Simulation summary

* the gas-phase dissociative ionization e⁻ + CF3CF2CH3 → CH3CF2 + CF3⁺ + 2 e⁻, parent molecule: 1,1,1,2,2-pentafluoropropane: CCSD(T)//ωB97X-D3(BJ) thermochemical threshold energy at 0 K 13.19 eV